First-principles data

Te2SO7 in Pmn2_1, orthorhombic was studied in r²SCAN+rVV10, where its average atomic basin volume of tellurium from Bader analysis equals 15.0 Å3, its average atomic basin volume of sulfur from Bader analysis equals 3.6 Å3 and its average atomic basin volume of oxygen from Bader analysis equals 14.7 Å3. Within r2SCAN meta-GGA, Y3SnC in Pm-3m, cubic is found to have an average atomic basin volume of yttrium from Bader analysis of 17.0 Å3, an average atomic basin volume of tin from Bader analysis of 46.2 Å3 and an average atomic basin volume of carbon from Bader analysis of 19.3 Å3. Tl3O4 in Fd-3m, cubic was studied in r2SCAN meta-GGA, where its average atomic basin volume of thallium from Bader analysis equals 18.9 Å3 and its average atomic basin volume of oxygen from Bader analysis equals 14.0 Å3. W4Co2C in Fd-3m, cubic was studied in r2SCAN meta-GGA, where its average atomic basin volume of tungsten from Bader analysis equals 14.3 Å3, its average atomic basin volume of cobalt from Bader analysis equals 11.2 Å3 and its average atomic basin volume of carbon from Bader analysis equals 9.4 Å3. Sc2Fe in C2/m, monoclinic was studied in r2SCAN meta-GGA, where its average atomic basin volume of scandium from Bader analysis equals 16.1 Å3 and its average atomic basin volume of iron from Bader analysis equals 28.4 Å3. Sn5O6 in P2_1/c, monoclinic was studied in r²SCAN+rVV10, where its average atomic basin volume of tin from Bader analysis equals 20.8 Å3 and its average atomic basin volume of oxygen from Bader analysis equals 14.2 Å3. Within r²SCAN+rVV10, Sn3Se2S in Immm, orthorhombic is found to have an average atomic basin volume of tin from Bader analysis of 23.1 Å3, an average atomic basin volume of selenium from Bader analysis of 29.7 Å3 and an average atomic basin volume of sulfur from Bader analysis of 27.0 Å3. Within r2SCAN meta-GGA, silver hexafluoroaluminate in P2_1/c, monoclinic is found to have an average atomic basin volume of silver from Bader analysis of 18.1 Å3, an average atomic basin volume of aluminum from Bader analysis of 3.0 Å3 and an average atomic basin volume of fluorine from Bader analysis of 12.5 Å3. Within r²SCAN+rVV10, Ca3MgP in P2_1/m, monoclinic is found to have an average atomic basin volume of calcium from Bader analysis of 17.8 Å3, an average atomic basin volume of magnesium from Bader analysis of 54.5 Å3 and an average atomic basin volume of phosphorus from Bader analysis of 42.7 Å3. CsCrUO6(OH)·H2O in P21/c was studied in r2SCAN meta-GGA, where its average atomic basin volume of cesium from Bader analysis equals 37.2 Å3, its average atomic basin volume of chromium from Bader analysis equals 7.3 Å3, its average atomic basin volume of uranium from Bader analysis equals 14.3 Å3, its average atomic basin volume of oxygen from Bader analysis equals 17.6 Å3 and its average atomic basin volume of hydrogen from Bader analysis equals 2.2 Å3. Within r²SCAN+rVV10, Cs2Rb3TlCl6 in C2/m, monoclinic is found to have an average atomic basin volume of cesium from Bader analysis of 38.7 Å3, an average atomic basin volume of rubidium from Bader analysis of 29.0 Å3, an average atomic basin volume of thallium from Bader analysis of 35.0 Å3 and an average atomic basin volume of chlorine from Bader analysis of 38.6 Å3. Within r²SCAN+U+rVV10, RbFe2Cl8 in C2/m is found to have an average atomic basin volume of rubidium from Bader analysis of 27.7 Å3, an average atomic basin volume of iron from Bader analysis of 10.7 Å3 and an average atomic basin volume of chlorine from Bader analysis of 32.3 Å3.